Calculated properties

## gaseous NbI2
ωB97M-V//PBE0-D3(BJ) results
ground-state spin multiplicity (2S+1): 4

## gaseous Ru(CNMe), name: (methyl isocyanide)ruthenium
ωB97M-V//ωB97X-D3(BJ) results
multiplicity of the electronic ground state: 3